DFT results

1. magnesium cadmium telluride (MgCdTe₂) in Cm, No. 8: r2SCAN meta-GGA Debye temperature ΘD from the average sound velocity 176.2 K
2. Cs₆GaBAs₄ in C2, No. 5: r2SCAN meta-GGA Debye temperature ΘD from the average sound velocity 99.08 K
3. Sc₂ZrCoCu₂Al₃ in Amm2, No. 38: DFT (PBEsol) Debye temperature ΘD from the average sound velocity 379.5 K
4. Ba2AuCu in R3m: DFT (PBEsol) Debye temperature ΘD from the average sound velocity 116.8 K
5. sodium magnesium tin selenide (Na₂MgSnSe₄) in I4̄, No. 82: r2SCAN meta-GGA Debye temperature ΘD from the average sound velocity 155.4 K
6. La₃Zn₂Ga intermetallic in Cmmm, No. 65: DFT (PBEsol) Debye temperature ΘD from the average sound velocity 215.9 K
7. CaTi2In4 in I4/mmm: DFT (PBEsol) Debye temperature ΘD from the average sound velocity 306.9 K
8. InTiO2 in C2/m: r2SCAN meta-GGA Debye temperature ΘD from the average sound velocity 425.1 K